Simulation summary

r²SCAN gives the (102) surface of SrCu2Ge2 in I4/mmm a surface energy of 0.94 J/m2.
r²SCAN gives the (10$\bar{1}$0) surface plane of Ni$_{12}$Y$_2$Si$_7$ in No. 174 (nonmagnetic calculation) a surface energy of 1.75 J/m2.
GGA-PBEsol gives the (21$\bar{3}$0) surface plane of NiAs-type TiS a surface energy of 1.46 J/m2.
r²SCAN+rVV10 predicts that the (0001) surface plane of AuScSi in No. 187 has a surface energy of 1.63 J/m2.
r²SCAN+rVV10 predicts that the (001) surface plane of PbIF in No. 129 has a surface energy of 0.14 J/m2.
r²SCAN gives the (001) surface of Ag5Au3S4 in P1 a surface energy of 0.16 J/m2.
r²SCAN gives the (20$\bar{2}$5) surface plane of Rh$_3$Pr$_2$Ge in No. 166 a surface energy of 1.31 J/m2.
r²SCAN gives the (101) surface plane of Sn$_7$CoBa$_{24}$O$_{40}$ in No. 82 a surface energy of 0.77 J/m2.
r²SCAN predicts that the (110) surface of Tm3Mg2Al in Cmmm has a surface energy of 1.15 J/m2.
r²SCAN+rVV10 gives the (001) surface plane of ordered Mg$_{0.25}$Cd$_{0.5}$Zn$_{0.25}$Te in No. 82 a surface energy of 0.55 J/m2.
r²SCAN gives the (001) surface of Sc3Pt4Al7 in C2/m a surface energy of 1.49 J/m2.
GGA-PBEsol gives the (001) surface of Cu2MgSiTe4 in I-42m a surface energy of 0.35 J/m2.
r²SCAN gives the (110) surface plane of TiNi$_2$Si in No. 225 (nonmagnetic calculation) a surface energy of 1.86 J/m2.
r²SCAN+rVV10 predicts that the (110) surface plane of ordered Mg$_{0.25}$Hg$_{0.25}$Zn$_{0.5}$Se in No. 82 has a surface energy of 0.84 J/m2.
r²SCAN gives the (301) surface plane of Pt$_5$Fe$_4$ in No. 139 a surface energy of 1.76 J/m2.
r²SCAN predicts that the (211) surface plane of C15b Laves phase Ni$_4$MgCa has a surface energy of 1.58 J/m2.